{"compound": "Sn2Sb2Te3S2", "space_group": "Cm, monoclinic", "method": "HSE06 hybrid DFT", "theoretical band-gap energy [eV]": 0.3}
{"compound": "Hf2Zr2Al3", "space_group": "P6/mmm, hexagonal", "system": "+2% (0001) biaxial strain, out-of-plane dimension fixed", "method": "r2SCAN meta-GGA", "nearest-neighbor distance averaged over all atoms [angstrom]": 2.822, "minimum first-shell coordination distance d_min of Al [angstrom]": 2.743, "distance from aluminum to the furthest atom in its first coordination sphere [angstrom]": 3.138}
{"compound": "C5H6N2O4", "space_group": "P-1", "system": "at 1.5 GPa", "method": "HSE06+D3", "distance from carbon to the furthest atom in its first coordination sphere [angstrom]": 1.309, "ΔV/V0 [%]": -8.119}
{"compound": "Co4AgPd", "space_group": "P4/mmm, tetragonal", "method": "DFT-LDA", "total magnetic moment per atom [μB per atom]": 1.1}
{"compound": "MgCd2Te3", "space_group": "C222, orthorhombic", "system": "C222-ordered, unlike-pair fraction 27%", "method": "DFT (PBEsol)", "V/N [Å³/atom]": 30}
{"compound": "Pt3Ni4Sn", "space_group": "C2/m, monoclinic", "method": "HSE06 hybrid DFT", "density of states within about 0.2 eV of the Fermi energy [states/eV per atom]": 0.690}
{"compound": "D03 Fe3Al", "system": "uniaxially strained by -2.4% along [111]", "method": "MEAM (force field)", "total energy per atom referenced to zero strain [meV per atom]": 5.968, "tension-positive uniaxial stress [GPa]": -6.856}
{"compound": "Sm2ZnSi", "space_group": "P4/mmm, tetragonal", "method": "r2SCAN meta-GGA", "remark": "doubtful", "density of states within about 0.2 eV of the Fermi energy [states/eV per atom]": 1.747}